DFT results

When Mg5ZnTe6 [P31m] (on the lattice of ZnCd5Te6) is calculated with r2SCAN, the electron effective mass is 0.19 m_e.

When NaSbSe2 [R-3m, no. 166] is calculated with PBEsol, the shear modulus (Hill average) is 23.12 GPa, the Young's modulus (Hill average) is 58.05 GPa, the elastic constant C11 is 81.82 GPa, the elastic constant C12 is 23.56 GPa and the elastic constant C13 is 24.57 GPa.

We ran LAK on rock salt zirconium monophosphide and found that its density of states within about 0.2 eV of the Fermi level is 0.457 states/eV per atom and its mean Fermi velocity is 8.144 10⁵ m/s.

We ran PBE on GaIn2YN4 [I4/mmm, no. 139] (remark: doubtful: it includes the strain energy of another functional's geometry) and found that its formation energy is -0.20 eV/atom.

We ran LAK on Al2YLaO6 [R32, no. 155] (+2.4% uniaxial strain along [0001]) and found that its computed band gap is 5.30 eV.

When Mn4Ni3SrO12 [Im-3, no. 204] is calculated with PBE+U, the largest spin moment on one atom is 3.290 μB.

When C3Si5 [P3m1, no. 156] is calculated with PBEsol, the density of states within about 0.2 eV of the Fermi level is 0.247 states/eV per atom.

We ran PET-OMAD-S+D3(BJ) (machine-learned potential) on SnSi5C6 [P31m, no. 157] and found that its volume is 10.9 Å³/atom.